DFT results

[DFT-PBEsol] Ru3SmB2 in P6/mmm, lanthanum replacing samarium, 1 in 6: substitutional energy = -0.12 eV
[DFT (r2SCAN)] Sn2Ru2LaCa in P4mm, bismuth replacing tin (site 2 of 2), 1 in 8: substitutional energy = 0.29 eV